Simulation summary

Calculations on cubic Yb4S3O (Pm-3m) with MACE-MPA-0 (machine-learned potential) yield a Θ_D (elastic) of 247.8 K.